Si incorporated on the Sc sublattice (SiSc) in monoclinic ScAl$_7$N$_8$ in Cm, #8 (ordered phase of the alloy) was studied in r²SCAN, where its Bader charge of the Si atom in charge state +1 equals 3.15 e.
A top Si atom (originally bonded to 3 O and 1 F) carrying 1 HCOO (the surface has 1 F fewer) on α-cristobalite SiO2(101) with 4.9 F per nm² (1.63 nm² cell) was studied in r²SCAN+rVV10, where its atoms-in-molecules (AIM) Bader charge of Si equals 3.35 e, its net Bader charge of all ligands equals -0.83 e, its displacement of the Si atom away from the surface equals 0.00 Å, its d$_{min}$(Si–surface) equals 1.61 Å and its number of bonds still linking the Si atom to the surface equals 3.
Si incorporated on the Ti sublattice (SiTi) in tetragonal barium titanate in P4mm, #99 was studied in r²SCAN (remark: the perfect host is probably unstable at 0 K), where its Bader charge of the Si atom in charge state +2 equals 3.32 e and its Bader charge of the Si atom in charge state 0 equals 3.27 e.
Within r²SCAN+rVV10, the reaction Si (adatom) + Ga (top layer) → Si (top layer) + Ga (adatom) (incorporation of an adatom) on bare GaN(10$\bar{1}$0) surface (1.32 nm² surface cell) is found to have a Bader charge of the Si atom (as an adatom) of 1.09 e and a Bader charge of the Si atom (in the top layer) of 1.93 e.
Within r²SCAN, interstitial Si (Si$_{\mathrm{i}}$) in CuAu-I GaAlAs$_2$ (ordered phase of the alloy) is found to have a Bader charge of the Si atom in charge state +2 of 0.28 e and a Bader charge of the Si atom in charge state 0 of 0.37 e.
Si incorporated on the S sublattice (SiS) in zinc-blende cadmium sulfide was studied in r²SCAN, where its Bader charge of the Si atom in charge state +4 equals 1.68 e, its Bader charge of the Si atom in charge state +2 equals 1.61 e and its Bader charge of the Si atom in charge state -1 equals -0.28 e.
Interstitial Si (Si$_{\mathrm{i}}$) in α-alumina in R$\bar{3}$c, #167 was studied in r²SCAN, where its Bader charge of the Si atom in charge state +4 equals 3.33 e, its Bader charge of the Si atom in charge state +3 equals 2.50 e, its Bader charge of the Si atom in charge state +2 equals 1.79 e, its Bader charge of the Si atom in charge state 0 equals 0.29 e, its Bader charge of the Si atom in charge state -2 equals -1.35 e and its Bader charge of the Si atom in charge state -4 equals -2.71 e.
Within r²SCAN+rVV10, interstitial Si (Si$_{\mathrm{i}}$) in α-germanium telluride in R3m, #160 (remark: the guest may have taken a host atom's site; this charge state isn't settled) is found to have a Bader charge of the Si atom in charge state +2 of 0.49 e.
Within r²SCAN, interstitial Si (Si$_{\mathrm{i}}$) in monoclinic zirconia in P2$_1$/c, #14 is found to have a Bader charge of the Si atom in charge state +4 of 3.29 e, a Bader charge of the Si atom in charge state +2 of 2.10 e and a Bader charge of the Si atom in charge state 0 of 1.00 e.
Within r²SCAN+rVV10, the reaction Si (adatom) + Al (top layer) → Si (top layer) + Al (adatom) (incorporation of an adatom) on bare AlN(11$\bar{2}$0) surface (1.07 nm² surface cell) is found to have a Bader charge of the Si atom (as an adatom) of 0.03 e.
Si_Ti in the TiN(001)–m-HfO$_2$(010)–TiN(001) capacitor stack (site in the electrode's interface layer (interface 1), CN(N) = 5, CN(O) = 1, 9.4×10¹³ cm⁻²) was studied in HSE (remark: one site in one model), where its atoms-in-molecules (AIM) net charge on the silicon atom equals 3.09 e.
Within r²SCAN+rVV10, Si incorporated on the As sublattice (SiAs) in cubic In$_3$AlAs$_4$ in P$\bar{4}$3m, #215 (ordered phase of the alloy) is found to have a Bader charge of the Si atom in charge state 0 of -0.82 e and a Bader charge of the Si atom in charge state -1 of -0.89 e.
Interstitial Si (Si$_{\mathrm{i}}$) in zinc-blende gallium arsenide in F$\bar{4}$3m, #216 was studied in r²SCAN (remark: the guest may have taken a host atom's site), where its Bader charge of the Si atom in charge state 0 equals -0.03 e.
A top Si atom (originally bonded to 3 N and 1 F) carrying 1 acac (the surface has 1 F fewer) on (0001) surface of β-Si$_3$N$_4$ covered with 6.0 F/nm² and 6.0 NH/nm² (1.50 nm² surface cell) was studied in r²SCAN+rVV10, where its atoms-in-molecules (AIM) Bader charge of Si equals 3.25 e, its net Bader charge of all ligands equals -0.83 e, its displacement of the Si atom away from the surface equals 0.01 Å, its d$_{min}$(Si–surface) equals 1.69 Å and its number of bonds still linking the Si atom to the surface equals 3.
Si incorporated on the Cu sublattice (SiCu) in cuprite cuprous oxide was studied in r²SCAN, where its Bader charge of the Si atom in charge state +1 equals 1.59 e.
Within r²SCAN, Si incorporated on the Sc sublattice (SiSc) in cubic scandium oxide in Ia$\bar{3}$, #206 (at the 24d position, 6 × O at ⟨d⟩ = 2.12 Å) is found to have a Bader charge of the Si atom in charge state +1 of 3.29 e and a Bader charge of the Si atom in charge state -1 of 2.02 e.
Interstitial Si (Si$_{\mathrm{i}}$) in cristobalite-like germanium diselenide in I$\bar{4}$2d, #122 was studied in r²SCAN+rVV10, where its Bader charge of the Si atom in charge state +2 equals 0.89 e, its Bader charge of the Si atom in charge state +1 equals 1.77 e, its Bader charge of the Si atom in charge state 0 equals 1.60 e, its Bader charge of the Si atom in charge state -1 equals 1.65 e and its Bader charge of the Si atom in charge state -2 equals 1.37 e.
Within r²SCAN, Si on Al's site in YAG (Y3Al5O12) in Ia-3d (on the 24d site with 4 O neighbours at a mean 1.77 Å) is found to have a Bader charge of the Si atom in charge state +1 of 3.30 e.
Si on Hf's site in HfZrO4 in P-1 (an ordered alloy) was studied in r²SCAN, where its Bader charge of the Si atom in charge state +4 equals 3.31 e, its Bader charge of the Si atom in charge state +3 equals 3.31 e, its Bader charge of the Si atom in charge state +2 equals 3.31 e, its Bader charge of the Si atom in charge state 0 equals 3.27 e, its Bader charge of the Si atom in charge state -1 equals 2.50 e and its Bader charge of the Si atom in charge state -2 equals 1.89 e.
Within r²SCAN+rVV10, interstitial Si (Si$_{\mathrm{i}}$) in alpha-arsenic triselenide is found to have a Bader charge of the Si atom in charge state +2 of 1.92 e and a Bader charge of the Si atom in charge state 0 of 1.93 e.